Computed values

With r2SCAN+rVV10, we obtain for Hg3Tl6SeS2 [C2/m] a nearest neighbours (Tl–S) of 2.91 Å, a nearest neighbours (Tl–Se) of 3.00 Å and a nearest neighbours (Hg–Tl) of 3.21 Å.